Simulation summary

| Compound | Symmetry | Case | Theory | Remark | Result |
|---|---|---|---|---|---|
| Hf3CN2 | Immm | - | DFT (PBE) | - | E_form -1.57 eV atom⁻¹ |
| Ta2Mo2O11 | R-3m | sheet, 2 layers | DFT (PBE) | - | ionization potential (IP) 8.75 eV |
| mercury zinc telluride (Hg₄ZnTe₅) | R3m | - | r2SCAN meta-GGA | - | cell parameter a 4.585 angstrom; c-axis lattice parameter 56.24 angstrom; theoretical density 7.325 g cm⁻³; average nearest-neighbour interatomic distance 2.787 angstrom; minimum distance between any two atoms 2.653 angstrom |
| indium gallium aluminum nitride (InGaAlN₃) | P2₁ | - | SevenNet-l3i5 (machine-learned potential) | - | θ_D from the mean sound velocity 541.0 K |
| rock-salt PbSe (001) | Fm3̄m | film thickness 18.3 Å | PW91 | - | γ_surf 0.18 J m-2 |
| tantalum nitride (TaN) | P6₃/mmc | oxygen atom occupying a nitrogen lattice site, 1 in every 18 substituted | r2SCAN meta-GGA | - | substitution energy -0.56 eV |
| indium gallium sulfide (InGaS₂) | R3m | nanosheet, number of layers: 2 | PBE+D3(BJ) | - | cleaving energy 0.30 J m-2 |
| GaInNAs | R3m | neutral gallium-on-arsenic antisite, calculated in a cell of 28 atoms | r2SCAN meta-GGA | - | average DOS within approximately ±0.4 eV of the Fermi level 0.145 states/eV per atom |
| zirconium tantalum carbide (ZrTa₄C₅) | R3̄m | - | DFT (PBEsol) | - | average DOS within approximately ±0.4 eV of the Fermi level 0.291 states/eV per atom |
| TiH | Fm-3m | neutral H vacancy, 54-atom cell | r2SCAN meta-GGA | - | average DOS within approximately ±0.4 eV of the Fermi level 0.762 states/eV per atom |
| In₄As₃P | P4̄3m | - | LAK | - | volume 29.1 Å3/atom |
| thenardite (Na2SO4) | Fddd | (010) surface, 12.2 Å film | MACE-MPA-0 (machine-learned potential) | - | γ_surf 0.47 J m-2 |
| LiFeI4 | C2/m | sheet, 1 layer | rev-vdW-DF2 | - | average DOS within approximately ±0.2 eV of the Fermi level 0.924 states/eV per atom; spin polarization around the Fermi energy -20.04 %; maximum local spin moment 3.431 μB |
| silver indium gallium selenide (Ag₂InGaSe₄) | I4̄ | (100) surface, film thickness 6.0 Å | PBE+D3 | doubtful: it includes the strain energy of another functional's geometry | γ_surf 0.77 J m-2 |
| magnesium zinc oxide (Mg₄ZnO₅) | C2/m | - | DFT (PBEsol) | - | bulk modulus B 166 GPa |
| L12 Pt₃Ni | Pm3̄m | - | DFT (PBEsol) | - | volume 14.0 Å3/atom |
| intermetallic Ba₃Sr₂Al₉ | R3m | - | LAK | doubtful: it includes the strain energy of another functional's geometry | enthalpy of mixing ΔH_mix from the R3̄m end members Sr₅Al₉ and Ba₅Al₉ 22.41 meV/atom |
| TiGeSi | Imm2 | aluminum atom occupying a germanium lattice site, 20% Al doping | r2SCAN meta-GGA | - | cell parameter a 3.003 angstrom; cell parameter along the b axis 3.488 angstrom; c-axis lattice parameter 8.602 angstrom; average distance from the dopant site to its 12 nearest neighbors 2.774 angstrom; ΔV_atom/V_atom 0.199 % |
| SiMoN2H4 | Amm2 | sheet, 2 layers | rev-vdW-DF2 | - | conduction band minimum below the vacuum level 4.75 eV |
| monoclinic KO₃Cl (010) | - | film thickness 11.2 Å | r²SCAN+rVV10 | doubtful: it includes the strain energy of another functional's geometry | γ_surf 0.32 J m-2 |
| CdI2-type MgCl₂ | - | neutral chlorine self-interstitial, 72-atom supercell at +1% equibiaxial strain parallel to (0001), Mg-rich growth conditions | vdW-DF-cx | doubtful: it includes the strain energy of another functional's geometry | defect formation enthalpy ΔH_f 5.45 eV |
| GeSb₂Se₂Te₂ | R3m | nanosheet, 1 monolayer | rev-vdW-DF2 | doubtful | ionization potential (IP) 5.29 eV |
| HfTaC2 | P4/mmm | (110) surface, 11.3 Å film | PET-OMAD-S (machine-learned potential) | - | γ_surf 1.74 J m-2 |
| yttrium titanium silicide (YTi₂Si₂) | P3̄m1 | - | DFT (PBEsol) | - | volume 20.2 Å3/atom |
| Sr2GaSbO6 | P4/mbm | Pb substituting for Ga, 1 in 4 | DFT (PBEsol) | - | cell parameter a 5.591 angstrom; c-axis lattice parameter 8.245 angstrom; average distance from the dopant site to its 6 nearest neighbors 2.143 angstrom; ΔV_atom/V_atom 4.952 % |
| InCuSeS (010) | Cc | film thickness 11.9 Å | DFT (PBE) | - | conduction band minimum below the vacuum level 4.21 eV |
| tantalum molybdenum carbide (TaMoC₂) | P6̄m2 | (112̄0) surface, film thickness 4.4 Å | DFT (PBEsol) | - | γ_surf 3.36 J m-2 |
| BiSbTe₃ | P2₁/m | nanosheet, number of layers: 2 | PBE+D3 | - | calculated minimum direct energy gap 0.525 eV |
| L11 NiCu | R3̄m | - | DFT-LDA | doubtful | average DOS within approximately ±0.2 eV of the Fermi level 0.806 states/eV per atom |
| strontium nickel arsenide (SrNi₂As₂) | I4/mmm | (101) surface, film thickness 3.8 Å | DFT (PBEsol) | - | γ_surf 0.88 J m-2 |
| B₃Al₂As₅ (100) | C2 | film thickness 4.1 Å | r2SCAN meta-GGA | - | conduction band minimum below the vacuum level 4.26 eV |
| Si₆C₅Ge | Pmm2 | neutral germanium-on-carbon antisite (site 3 of 3), calculated in a cell of 48 atoms | DFT (PBEsol) | - | average DOS within approximately ±0.4 eV of the Fermi level 0.082 states/eV per atom |